Calculated properties

amorphous Ga-Zn-O with Ga:Zn = 1:5, O atom (of a hydroxyl; neighbours Zn at 1.99 Å (which has 4 O), Zn at 2.00 Å (5 O), Zn at 2.07 Å (5 O); H at 1.008 Å; 1.01 Å from the defect) at interstitial H (charge +1; as a hydroxyl; nearest metals Zn at 2.4 Å, Zn at 2.5 Å, Zn at 2.5 Å, Zn at 2.6 Å and Zn at 2.8 Å); r2SCAN with half a core hole (remark: such values missed their lab check; a learned potential made the glass; includes a lasting rearrangement of the glass); ΔE_onset (O K-edge XAS, relative to the same atom without the defect) 1.92 eV; O K-edge NEXAFS centroid shift referenced to the same atom without the defect 1.68 eV